LDA run on CuBaSi [P6̄m2, No. 187] finished: density of states within about 0.2 eV of the Fermi energy = 0.749 states/eV per atom, mean Fermi speed = 3.854 10⁵ m/s
HSE06 run on IrCuLaGe₂ (100) [I4̄m2, No. 119], film thickness 6.3 Å finished: density of states within about 0.2 eV of the Fermi energy = 0.360 states/eV per atom
r²SCAN run on Ba₅As₂ [P1̄, No. 2], neutral vacant barium site (3-fold site), 28-atom simulation cell, As-rich chemical potentials finished: defect formation enthalpy ΔH_f = -0.29 eV
HSE06 run on Ba8Bi5Se [I-4], neutral Bi vacancy (site 2 of 2), 28-atom cell, from the pure elements (remark: doubtful: it includes the strain energy of another functional's geometry) finished: defect formation enthalpy ΔH_f = 1.19 eV
PBEsol run on Ti₄Ba₃O₉ [R3̄m, No. 166], neutral vacant barium site (9-fold site), supercell size: 32 atoms finished: density of states within about 0.4 eV of the Fermi energy = 0.438 states/eV per atom, near-E_F spin polarization = 17.10 %, total spin moment m_s of the cell = 3.344 μ_B, maximum spin magnetic moment on a single atom = 0.494 μ_B
r²SCAN run on GaAgO₂ [Pna2₁, No. 33], zinc at the gallium position, 1 in every 8 substituted finished: unit-cell parameter a = 5.539 Å, unit cell dimension b = 7.136 Å, cell parameter along the c axis = 5.490 Å, ⟨d_NN⟩ (dopant site, 4-fold coordination) = 1.949 Å, per-atom volume change ΔV/V_0 = -0.526 %
MACE-MPA-0 (machine-learned potential) run on TiAu3Zn3 [R-3] finished: B_0 = 99 GPa
HSE06 run on Cu₂SiSeTe₂ [Cmc2₁, No. 36] finished: calculated bandgap energy = 1.15 eV
r2SCAN+rVV10 run on NiRhScSi₃ [C2/m, No. 12], tin at the silicon position (3-fold site), 1 in every 24 substituted finished: energy of substitution = 0.87 eV
optPBE-vdW run on VNiO₄ [Imma, No. 74], titanium at the vanadium position, 1 in every 6 substituted (remark: doubtful: the moment doesn't fit the electron count, so bands are partly filled on this k-mesh) finished: total spin moment m_s of the cell = 3.583 μ_B, maximum spin magnetic moment on a single atom = 0.554 μ_B
r2SCAN+SOC run on NiAs-type TiSe [P6₃/mmc, No. 194] finished: calculated bandgap energy = 0.00 eV
HSE06 run on K2Y4Cu4Se9 [C2/m] finished: calculated largest gap near E_F = 1.619 eV, calculated energy gap between occupied and unoccupied states = 1.619 eV
LDA run on Sn₃Zr₂S₁₀ [P3̄m1, No. 164], indium at the tin position (site 2 of 2), 1 in every 9 substituted (remark: doubtful: it includes the strain energy of another functional's geometry) finished: energy of substitution = 0.65 eV
rMS-RPBEl run on Sn₂SiGeTe₆ [P31m, No. 157] (remark: doubtful: it includes the strain energy of another functional's geometry) finished: mixing enthalpy with respect to P3̄1m SnSiTe₃ and P3̄1m SnGeTe₃ = 1.788 meV atom⁻¹
r²SCAN run on CaOBr, tellurium at the bromine position in a sheet, 1 in every 8 substituted finished: total spin moment m_s of the cell = 1 μ_B, maximum spin magnetic moment on a single atom = 0.641 μ_B
r2SCAN+D3(BJ) run on W₆S₈Te₃Se [Cm, No. 8] (remark: doubtful: it includes the strain energy of another functional's geometry) finished: formation energy from the elements = -0.65 eV/atom
PBEsol run on AuNi (100) [P4/nmm, No. 129], film thickness 11.3 Å finished: calculated bandgap energy = 0.00 eV
r2SCAN+SOC run on Sn₃Si₁₁C₂ [P3m1, No. 156], germanium at the tin position (site 1 of 3), 1 in every 9 substituted finished: density of states within about 0.4 eV of the Fermi energy = 0.087 states/eV per atom
PET-OMAD-S (machine-learned potential) run on Ga₄Rh₅Ti [P4/mmm, No. 123] finished: single-crystal elastic constant C44 = 83.91 GPa, polycrystalline Poisson's ratio ν (Hill average) = 0.345, isotropic aggregate V_P = 5.212 km s⁻¹, transverse wave speed c_T in a polycrystalline solid = 2.534 km s⁻¹, Θ_D (elastic) = 355.4 K
r²SCAN run on IrTe₅ (010) [C2/m, No. 12], film thickness 8.1 Å finished: specific surface energy = 0.57 J/m2
r²SCAN run on B2 MnNi, rhodium at the nickel position, 1 in every 16 substituted finished: unit-cell parameter a = 2.929 Å, ⟨d_NN⟩ (dopant site, 8-fold coordination) = 2.571 Å, per-atom volume change ΔV/V_0 = 0.992 %
GLLB-SC run on Be₂SeTe (110) [I4̄2d, No. 122], film thickness 9.5 Å finished: calculated smallest direct gap = 3.710 eV
PBEsol run on NiTbBC [P4/nmm, No. 129] finished: density of states within about 0.4 eV of the Fermi energy = 1.621 states/eV per atom, near-E_F spin polarization = -84.32 %, maximum spin magnetic moment on a single atom = 5.989 μ_B
r²SCAN run on LaY14Zr [P4/mmm] finished: unit-cell parameter a = 7.192 Å, cell parameter along the c axis = 10.06 Å
SevenNet-l3i5 (machine-learned potential) run on NbCeO₄ (001) [I4₁/a, No. 88], film thickness 5.6 Å finished: specific surface energy = 0.61 J/m2
HSE06 run on Zn₂Cd₃SSe₄ (112̄0) [R3m, No. 160], film thickness 4.1 Å finished: specific surface energy = 0.25 J/m2
vdW-DF2 run on Y3AsS2 [P-3m1], (10-10) surface, 3.4 Å film (remark: doubtful) finished: density of states within about 0.2 eV of the Fermi energy = 0.136 states/eV per atom
PBEsol run on AlHf₃N [Cmcm, No. 63], tungsten at the hafnium position (15-fold site), 1 in every 18 substituted finished: energy of substitution = 1.47 eV
r2SCAN+SOC run on BiCa₂Sb [R3m, No. 160], neutral bismuth self-interstitial, relative to the pure elements, supercell of 32 atoms (remark: doubtful: it includes the strain energy of another functional's geometry) finished: defect formation enthalpy ΔH_f = 1.11 eV
SOGGA11 run on Ti5VN3 [Cmmm], O substituting for N (site 4 of 4), 1 in 12 finished: density of states within about 0.4 eV of the Fermi energy = 0.594 states/eV per atom
MACE-MPA-0 (machine-learned potential) run on Ga₃In₄PAs₆ [P1, No. 1], neutral arsenic antisite on the gallium site (site 3 of 3), relative to the pure elements, supercell of 28 atoms finished: defect formation enthalpy ΔH_f = 1.57 eV
r2SCAN+rVV10 run on KCu2NbSe4 [Pm], Cd substituting for Cu (site 2 of 2), 1 in 8 finished: energy of substitution = 1.07 eV